First-principles data

Task: estimate the HISS+SOC result for Nb2ZnGa5 (Cmmm).
Answer: cell volume per atom 15.4 Å³ per atom

Q: What does SevenNet-l3i5 (machine-learned potential) give for Ge1 O6 Ru2 (P-31m, #162)?
A: The cell volume per atom is 10.1 Å³ per atom.

Task: estimate the r2SCAN result for Pb4CdTe3Se2 (C2/m).
Answer: cell volume per atom 31.5 Å³ per atom

Task: estimate the r²SCAN+rVV10 result for Cr4 Ta1 Ti1 (F-43m, #216) (-2% biaxial strain in the (110) plane).
Answer: cell volume per atom 13.1 Å³ per atom